Simulation summary

[rev-vdW-DF2] the reaction CHCHCCH* → C2H2* + CHC* on Ir(100): stretched C–C distance of the dissociating bond in the transition state = 1.99 Å, TS imaginary mode frequency with a frozen slab (absolute value) = 527 cm^-1, net adsorbate charge at the transition state from Bader analysis = -0.66 e, ZPE correction to the forward barrier = -0.08 eV
[hybrid DFT (HSE06)] monoclinic Ga2O3, defect pair of an oxygen monovacancy and substitutional carbon on the oxygen site, O sites: CN = 4 to Ga, d_avg = 2.01 Å, and CN = 3 to Ga, d_avg = 1.87 Å, M = 1 μB (q = +3), 0 μB (q = +2) (remark: one charge is never the lowest (negative U); the pair isn't bound at some charges): total mass-weighted distortion ΔQ (+3/+2) = 2.51 amu^½ Å, largest atomic displacement between the +3 and +2 charge states = 0.15 Å